Sr₄SbBr₅ (010) (No. 12), film thickness 4.6 Å; GGA-PBEsol; ionization potential: 4.21 eV
V₁₀Mn (001) (No. 12), film thickness 9.7 Å; r²SCAN+rVV10; density of states within about 0.2 eV of the Fermi level: 1.343 states/eV per atom
Co6Pd (R-3m), (11-20) surface, 3.8 Å film; r²SCAN; density of states within about 0.2 eV of the Fermi level: 1.002 states/eV per atom; spin polarisation near the Fermi level: -71.64 %; largest spin moment on one atom: 2.194 μB
CuInSiO₄ (No. 74), Al substitutional on Si (Al_Si), 1-in-6 replacement; SCAN+rVV10 (remark: doubtful: it includes the strain energy of another functional's geometry); substitution energy: -0.32 eV